DFT results

Au/Au(111), single adatom at a B-type step; transition-state theory on r2SCAN+rVV10 (remark: this method missed its lab check on barriers); rate per path of hopping along the step's foot (25 °C): 580000 s⁻¹; rate per path of hopping along the step's foot (100 °C): 1.1e+07 s⁻¹; rate per path of hopping along the step's foot (250 °C): 3.3e+08 s⁻¹; rate per path of hopping along the step's foot (400 °C): 2.2e+09 s⁻¹
individual Ir adatom at the Ru(0001) B-step with triangular microfacets; transition-state theory on r2SCAN+rVV10 with PBEsol's prefactor (remark: this method missed its lab check on barriers; the slab's magnetism may be an artefact); rate per path of hopping along the step's foot (25 °C): 0.017 s⁻¹; rate per path of hopping along the step's foot (100 °C): 11 s⁻¹; rate per path of hopping along the step's foot (250 °C): 16000 s⁻¹; rate per path of hopping along the step's foot (400 °C): 880000 s⁻¹
Mn/Cu(100), single adatom at a close-packed step; transition-state theory on PBEsol with r2SCAN+rVV10's prefactor (remark: the same calculation in r2SCAN+rVV10 missed its lab check on barriers); rate per path of hopping along the step's foot (25 °C): 9.1e+06 s⁻¹; rate per path of hopping along the step's foot (100 °C): 1.2e+08 s⁻¹; rate per path of hopping along the step's foot (250 °C): 2.2e+09 s⁻¹; rate per path of hopping along the step's foot (400 °C): 1.1e+10 s⁻¹
single Rh adatom at an A-type step on Rh(111) with Ta in every other edge site; transition-state theory on RPBE with PBEsol's prefactor (remark: the same calculation in r2SCAN+rVV10 missed its lab check on barriers; the added element's arrangement is assumed); rate per path of hopping along the step's foot (25 °C): 0.00039 s⁻¹; rate per path of hopping along the step's foot (100 °C): 0.65 s⁻¹; rate per path of hopping along the step's foot (250 °C): 3000 s⁻¹; rate per path of hopping along the step's foot (400 °C): 330000 s⁻¹